InGa₂AlN₂As₂ (space group Cm)
functional: r2SCAN+SOC
density of states within about 0.2 eV of the Fermi level: 0.056 states/eV per atom

AuSnSb2 (space group Cmmm)
functional: rev-vdW-DF2
density of states within about 0.2 eV of the Fermi level: 0.498 states/eV per atom
mean Fermi velocity: 9.001 10⁵ m/s

CaPdAu (space group Imma)
functional: DFT (r2SCAN)
density of states within about 0.2 eV of the Fermi level: 0.299 states/eV per atom
Drude plasma energy (mean over directions): 4.301 eV
resistivity times mean free path, ρλ (mean over directions): 19.95 10⁻¹⁶ Ω m²

CaCd₂Ag₂ (space group I4/mmm)
functional: MS2
density of states within about 0.2 eV of the Fermi level: 0.445 states/eV per atom

SrPd₂P₄ (space group I4/mmm)
functional: WC
density of states within about 0.2 eV of the Fermi level: 0.184 states/eV per atom

PtRu (space group R3̄m), lattice fixed to that of PtCu
functional: DFT (LDA)
density of states within about 0.2 eV of the Fermi level: 1.125 states/eV per atom
mean Fermi velocity: 5.461 10⁵ m/s

Mo₂Co (space group I4/mcm), lattice fixed to that of Ta₂Co
functional: DFT-PBEsol
density of states within about 0.2 eV of the Fermi level: 1.196 states/eV per atom
Drude plasma energy (mean over directions): 3.616 eV
Drude plasma energy (in the basal plane): 3.432 eV
Drude plasma energy (along c): 3.958 eV
resistivity times mean free path, ρλ (mean over directions): 9.923 10⁻¹⁶ Ω m²
resistivity times mean free path, ρλ (in the basal plane): 11.00 10⁻¹⁶ Ω m²

Ti₂AlSiGe (space group Imm2), lattice fixed to that of Hf₂AlSiGe
functional: optPBE-vdW
density of states within about 0.2 eV of the Fermi level: 0.716 states/eV per atom

MnRuAuAl (space group F-43m)
functional: DFT (r2SCAN)
density of states within about 0.2 eV of the Fermi level: 0.363 states/eV per atom
mean Fermi velocity: 5.401 10⁵ m/s
spin polarisation near the Fermi level: 28.62 %
largest spin moment on one atom: 3.994 μB

NbW (space group Fd3̄m), -3% strain along [001], no Poisson relaxation
functional: rSCAN
density of states within about 0.2 eV of the Fermi level: 0.594 states/eV per atom
mean Fermi velocity: 7.826 10⁵ m/s
energy relative to the unstrained cell: 21.08 meV/atom
uniaxial stress, positive in tension: -13.41 GPa

Sr3GaO (space group Pm-3m)
functional: hybrid DFT (HSE06)
density of states within about 0.2 eV of the Fermi level: 0.760 states/eV per atom
elastic constant C11: 35.26 GPa
elastic constant C12: 44.95 GPa
elastic constant C44: 35.22 GPa

AgCu₅ (space group Cmmm)
functional: AM05
density of states within about 0.2 eV of the Fermi level: 0.302 states/eV per atom

SrTiPd2Al (space group I-4m2), on the lattice of SrScPd2Al
functional: LAK
density of states within about 0.2 eV of the Fermi level: 1.183 states/eV per atom

WV₃N₄ (space group Pmm2), lattice fixed to that of WMo₃N₄
functional: optB88-vdW
density of states within about 0.2 eV of the Fermi level: 0.449 states/eV per atom

MgPtAgIn (space group F-43m), on the lattice of MgPtCuIn
functional: DFT (LDA)
density of states within about 0.2 eV of the Fermi level: 0.270 states/eV per atom
mean Fermi velocity: 12.16 10⁵ m/s

Ge₇C (space group Amm2), (001)-plane biaxial strain: +1.6%, cell clamped out of plane
functional: DFT (LDA)
density of states within about 0.2 eV of the Fermi level: 0.103 states/eV per atom
energy relative to the unstrained cell: 5.871 meV/atom
mean in-plane stress, positive in tension: 2.959 GPa

PtTe (space group R3̄m), (0001) in-plane biaxial strain of +0.8%
functional: r2SCAN+D3(BJ)
density of states within about 0.2 eV of the Fermi level: 0.446 states/eV per atom
mean Fermi velocity: 8.254 10⁵ m/s
energy relative to the unstrained cell: 1.517 meV/atom
mean in-plane stress, positive in tension: 1.273 GPa

VTaNb (space group P3m1), lattice fixed to that of TiTaNb
functional: TASK
density of states within about 0.2 eV of the Fermi level: 1.444 states/eV per atom
mean Fermi velocity: 3.230 10⁵ m/s

Hf₂Sn (space group I4/mmm)
functional: DFT (r2SCAN)
density of states within about 0.2 eV of the Fermi level: 0.452 states/eV per atom
mean Fermi velocity: 3.554 10⁵ m/s
shear modulus (Hill average): 52.37 GPa
Young's modulus (Hill average): 137.3 GPa
elastic constant C11: 156.5 GPa
elastic constant C12: 129.5 GPa

Co₂HfSi₂ (space group I4/mmm), (110) in-plane biaxial strain of +1%
functional: HLE17
density of states within about 0.2 eV of the Fermi level: 0.553 states/eV per atom

Ge, 1 GPa
functional: vdW-DF-cx
density of states within about 0.2 eV of the Fermi level: 0.014 states/eV per atom

Fe₅Ni₃ (space group R32)
functional: DFT-PBEsol
density of states within about 0.2 eV of the Fermi level: 0.982 states/eV per atom
spin polarisation near the Fermi level: -66.79 %
shear modulus (Hill average): 60.29 GPa
Young's modulus (Hill average): 164.3 GPa
elastic constant C11: 279.2 GPa
elastic constant C12: 143.0 GPa

Sc3Cu4Si2 (space group P-62m), on the lattice of Sc3Zn4Si2
functional: DFT-PBEsol
density of states within about 0.2 eV of the Fermi level: 0.607 states/eV per atom

LuZrPSe (space group R3m), lattice fixed to that of ScZrPSe
functional: hybrid DFT (HSE06)
density of states within about 0.2 eV of the Fermi level: 0.197 states/eV per atom
mean Fermi velocity: 4.265 10⁵ m/s

HfTiPd (space group P4/nmm), on the lattice of HfTiCu
functional: vdW-DF3-opt2
density of states within about 0.2 eV of the Fermi level: 0.833 states/eV per atom

CuGaSe2 (space group P3m1), on the lattice of CuInSe2
functional: DFT-PBEsol
density of states within about 0.2 eV of the Fermi level: 0.221 states/eV per atom

In₂SnPb (space group I4̄m2)
functional: DFT (r2SCAN)
density of states within about 0.2 eV of the Fermi level: 0.523 states/eV per atom

LaLu₂Zn (space group P4mm)
functional: DFT-PBEsol
density of states within about 0.2 eV of the Fermi level: 1.074 states/eV per atom
mean Fermi velocity: 2.894 10⁵ m/s
shear modulus (Hill average): 29.26 GPa
Young's modulus (Hill average): 73.13 GPa
elastic constant C11: 85.23 GPa
elastic constant C12: 21.39 GPa

InAlSe2Te (space group Cm), +0.8% biaxial strain in the (001) plane
functional: rVV10
density of states within about 0.2 eV of the Fermi level: 0.099 states/eV per atom
energy relative to the unstrained cell: 0.993 meV/atom
mean in-plane stress, positive in tension: 0.756 GPa

CoIr₇ (space group Fm3̄m)
functional: vdW-DF2
density of states within about 0.2 eV of the Fermi level: 1.188 states/eV per atom
spin polarisation near the Fermi level: 12.58 %
largest spin moment on one atom: 1.526 μB

Zr3Ag3Cu2 (space group P-62m)
functional: HSEsol
density of states within about 0.2 eV of the Fermi level: 0.753 states/eV per atom

L12 Ni₃Ge (space group Pm3̄m), (111) in-plane biaxial strain of -3%
functional: rSCAN
remark: doubtful: the average over energy may be far from the value at the Fermi level itself, and can even change the other way
density of states within about 0.2 eV of the Fermi level: 0.541 states/eV per atom